Calculated properties

Task: estimate the ωB97X-D3(BJ) result for gaseous AlH(OMe) (name: hydrido(methoxo)aluminium).
Answer: Hirshfeld charge on the Al atom 0.40 e, Hirshfeld charge on the lone H on the central Al -0.14 e, Hirshfeld charge on the methoxo ligand -0.25 e, Hirshfeld spin population on the Al atom 0.79, Hirshfeld spin population on the lone H on the central Al 0.13 and Hirshfeld spin population on the methoxo ligand 0.08

Q: What does transition-state theory on ωB97M(2)//PBE0-D3(BJ) give for the gas-phase reaction Hf(NMe2)3(OEt) → Hf(NMe2)3(OH) + C2H4 (remark: not checked against measurements)?
A: The log10 of the high-pressure rate constant in s⁻¹ (200 °C) is -17.9, the log10 of the high-pressure rate constant in s⁻¹ (300 °C) is -12.4 and the log10 of the high-pressure rate constant in s⁻¹ (400 °C) is -8.6.

Task: estimate the RPBE//rev-vdW-DF2 result for the reaction ScCpCl* → Sc(Cp)* + Cl* on Sc/Si-terminated ScSi(010) (axes c < a < b) (remark: this method puts whole depositions too far uphill; the program warned about an electronic state).
Answer: reaction energy (each species adsorbed separately) 0.68 eV

Q: What does r2SCAN meta-GGA give for a freestanding 0.44-nm-diameter nanowire oriented along the [001] direction of PtSi (space group Pnma, #62) (6 atoms per unit cell, composition Pt3Si3, T = 300 K, transport along the wire axis) (remark: not checked against measurements; partly reconstructed from the ideal cut; gapped, so only thermal carriers conduct and the value is very unsure)?
A: The ballistic conductance is 0.0001 G₀, the ballistic conductance per cross-sectional area is 0.000 ×10¹⁵ S/m², the ratio to the bulk's ballistic conductance per area is 0.0001 and the ratio to the bulk's conductivity (at the same constant relaxation time) is 0.000.

Q: What does optB88-vdW//rev-vdW-DF2 give for Ru(cyclo[CH2CHCHCHCHCH])(cymene) adsorbed on Ru(10-11) (cymene: p-cymene) (remark: the same calculation in rev-vdW-DF2 missed its lab check)?
A: The formation energy (against Ru(s), CH4(g) and H2(g)) is 11.33 eV.

Task: estimate the r2SCAN meta-GGA result for MgO (space group Fm-3m, #225) (shear plane (110), shear direction [001], remaining stresses zero) (remark: past the first instability in r2SCAN).
Answer: distance between the Mg-O neighbours that the load stretches most (at 31.5% shear strain) 2.203 Å, distance between the Mg-O neighbours that the load stretches most (at 33.8% shear strain) 2.227 Å, distance between the Mg-O neighbours that the load stretches most (at 35% shear strain) 2.241 Å, distance between the Mg-O neighbours that the load stretches most (at 36.8% shear strain) 2.268 Å and distance between the Mg-O neighbours that the load stretches most (at 38.5% shear strain) 2.298 Å

Task: estimate the RPBE//rev-vdW-DF2 result for the reaction Me-amd* → CH3NC(CH3)NCH2* + H* on Ni(111) (Me-amd: N,N'-dimethylacetamidinate).
Answer: activation barrier from the adsorbed reactant 0.69 eV

Task: estimate the r2SCAN meta-GGA result for a Ga atom (neighbours O at 1.84, 1.86 and 1.88 Å; nearest metal Zn at 2.62 Å; 2.4 Å from the defect) with the most spin in its sphere at an O vacancy holding one H (charge 0; as H on metal; the missing O was bonded to 2 Ga and 1 Zn; nearest metals Zn at 1.8 Å, Ga at 1.8 Å, Ga at 2.4 Å, Ga at 3.0 Å and Ga at 3.3 Å) in amorphous Ga-Zn mixed oxide with a molar Ga-to-Zn ratio of 2:1 (remark: a learned potential made the glass; this form is never the stable one in HSE06).
Answer: net s spin on the atom (in its PAW sphere) 0.087 electrons, net p spin on the atom (in its PAW sphere) 0.091 electrons and net d spin on the atom (in its PAW sphere) 0.015 electrons

Task: estimate the r2SCAN meta-GGA result for an O atom (bonded to 1 Ga and 2 Zn; to 1 Ga and 3 Zn without the defect; 3.70 Å from the defect) at an O vacancy holding two H (charge +2; as one H on metal and a hydroxyl; the missing O was bonded to 1 In, 1 Ga and 1 Zn; nearest metals Ga at 2.1 Å, Zn at 2.5 Å, In at 2.7 Å, Zn at 3.3 Å and Ga at 3.5 Å) in amorphous In-Ga-Zn oxide (In:Ga:Zn = 1:3:6) (remark: such values missed their lab check; a learned potential made the glass).
Answer: quadrupole coupling C_Q of ¹⁷O 4.29 MHz and field-gradient asymmetry η 0.51

Q: What does HSE06 hybrid DFT give for tetragonal (P42/nmc) ZrO2 with N on 3.12% of the anion sites and F on 3.12% of the anion sites (stress-free, Zr32O60N2F2 cell) (remark: the same calculation in r2SCAN+rVV10 missed its lab check)?
A: The mean static permittivity (at fixed strain) is 57.7, the lowest principal static permittivity (at fixed strain) is 19.3, the middle principal static permittivity (at fixed strain) is 67.8 and the highest principal static permittivity (at fixed strain) is 86.1.

Q: What does PBEsol + Landauer transport give for the Σ7 (321)[-111] symmetric tilt grain boundary in fluorite CoSi2 (remark: the same calculation in r2SCAN missed its lab check on pure metals' clean boundaries)?
A: The specific resistance is 1.89 fΩ m², the mean electron reflection probability is 60.7 % and the Landauer conductance per area is 0.3202 ×10¹⁵ S/m².

Q: What does r2SCAN meta-GGA give for an O atom (bonded to 1 In, 1 Ga and 1 Zn; to 1 In, 1 Ga and 2 Zn without the defect; 2.41 Å from the defect) at an O vacancy holding one H (charge -1; as H on metal; the missing O was bonded to 1 In, 1 Ga and 2 Zn; nearest metals Ga at 1.7 Å, Zn at 1.9 Å, In at 2.4 Å, Zn at 2.5 Å and Ga at 3.5 Å) in amorphous InGaZnO4 (cooled at 3 K/ps) (remark: not checked against measurements; a learned potential made the glass; it may ionize in a larger cell; metals trap two of the electrons, and in HSE06 such forms are almost never as stable as charge +1; without the cell's charged background, about 0.2 eV higher per unit of positive charge; with the core hole its sign may differ)?
A: The initial-state O 1s binding-energy shift (relative to its element's mean in the defect-free film) is -0.78 eV and the initial-state O 1s binding-energy shift (relative to the same atom without the defect) is 0.13 eV.